Computed values

According to r2SCAN+rVV10, BiScSe3 (#62) has a calculated density of 6.15 g/cm^3, a decomposition energy (negative if stable) of 17 meV/atom and an atomisation energy per atom of 4.16 eV atom⁻¹.

At the r²SCAN level, Fe11Os5 (P4/mmm) shows a calculated density of 12.84 g/cm^3, a decomposition energy (negative if stable) of 84 meV/atom, an atomisation energy per atom of 5.66 eV atom⁻¹ and a density of states at the Fermi level of 0.55 per eV per atom.

According to r²SCAN, Gd11YAl20O48 (#22) has a calculated density of 5.86 g/cm^3, a decomposition energy (negative if stable) of 1 meV/atom and an atomisation energy per atom of 6.73 eV atom⁻¹.

According to PBEsol, Ta5GaSn2 (#140) has a calculated density of 14.13 g/cm^3, a decomposition energy (negative if stable) of 13 meV/atom and a density of states at the Fermi level of 0.58 per eV per atom.

At the r²SCAN level, LaPtTlH2 (P63/mmc) shows a calculated density of 10.94 g/cm^3, a decomposition energy (negative if stable) of 1 meV/atom, an atomisation energy per atom of 3.93 eV atom⁻¹ and a density of states at the Fermi level of 0.46 per eV per atom.

According to r²SCAN, BiSc3Te2 (#71) has a calculated density of 6.37 g/cm^3, a decomposition energy (negative if stable) of 53 meV/atom, an atomisation energy per atom of 4.29 eV atom⁻¹ and a density of states at the Fermi level of 0.64 per eV per atom.

According to r²SCAN, TiSn2O4 (#135) has a calculated density of 5.38 g/cm^3, a decomposition energy (negative if stable) of 23 meV/atom and an atomisation energy per atom of 5.43 eV atom⁻¹.

According to r2SCAN+rVV10, Ag16Hg8MnSn7Se32 (#8) has a calculated density of 6.40 g/cm^3, a decomposition energy (negative if stable) of 29 meV/atom, an atomisation energy per atom of 2.93 eV atom⁻¹ and a density of states at the Fermi level of 0.12 per eV per atom.